## In3Al3P5Sb [Pm], Sn substituting for Al (site 3 of 3), 1 in 6
LDA results
remark: doubtful: it includes the strain energy of another functional's geometry
substitution energy E_sub: 1.72 eV

## HfZr2TaS8 [C2/m, No. 12], Se incorporated on the S sublattice (site 3 of 4), sublattice concentration 1/16
SG4 results
remark: doubtful: it includes the strain energy of another functional's geometry
substitution energy E_sub: 0.34 eV

## Ti3Cu3O [Fd-3m, No. 227], C incorporated on the O sublattice, sublattice concentration 1/4
vdW-DF-cx results
remark: doubtful: it includes the strain energy of another functional's geometry
substitution energy E_sub: 3.59 eV

## SrCaGe [P31m, No. 157], La incorporated on the Sr sublattice, sublattice concentration 1/9
r²SCAN results
substitution energy E_sub: 0.23 eV

## Ti2S3 (titanium(III) sulfide) [R-3, No. 148], Sb incorporated on the S sublattice, sublattice concentration 1/18
PET-MAD-S 1.6 (machine-learned potential) results
substitution energy E_sub: 2.61 eV

## η2-AlCu, Pd incorporated on the Al sublattice (next to 5 Al and 6 Cu), sublattice concentration 1/15
mBEEF results
remark: doubtful: it includes the strain energy of another functional's geometry
substitution energy E_sub: -0.66 eV

## NbIr3 [Pm-3m], Re substituting for Nb, 1 in 8
r2SCAN+SOC results
remark: doubtful: it includes the strain energy of another functional's geometry
substitution energy E_sub: 2.47 eV

## RbC2O2 [P-1], N substituting for C, 1 in 12
PET-OMat-S+D3(BJ) (machine-learned potential) results
remark: doubtful: it relaxed to a cell whose proportions differ from the given one's by over 8%
substitution energy E_sub: 1.16 eV

## In3AlN3As [P3m1, No. 156], Sn incorporated on the As sublattice, sublattice concentration 1/4
HSE06 results
remark: doubtful: it includes the strain energy of another functional's geometry
substitution energy E_sub: 2.37 eV

## antiperovskite tetracobalt nitride, C incorporated on the N sublattice, sublattice concentration 1/8
r²SCAN results
substitution energy E_sub: 0.78 eV

## Mo6TlS8 [R-3], Cl substituting for S (3-fold site), 1 in 16
r²SCAN results
substitution energy E_sub: -0.47 eV

## Pd2Si [P31m], Bi substituting for Pd (4-fold site), 1 in 18
PET-OMat-S (machine-learned potential) results
substitution energy E_sub: 3.61 eV

## FeCo2PtNi4 [Pmmm, No. 47], Zn incorporated on the Fe sublattice, sublattice concentration 1/4
SevenNet-0 (machine-learned potential) results
substitution energy E_sub: -0.29 eV

## A15 Nb3Au, Ge incorporated on the Au sublattice, sublattice concentration 1/8
PBEsol results
substitution energy E_sub: -0.94 eV

## Na3Sn2F6Cl [R-3c, No. 167], Pb incorporated on the Sn sublattice, sublattice concentration 1/4
SevenNet-0 (machine-learned potential) results
substitution energy E_sub: 0.04 eV

## In8As7Sb [R3, No. 146], Se incorporated on the As sublattice (site 2 of 3), sublattice concentration 1/14
HSE06 results
substitution energy E_sub: -0.15 eV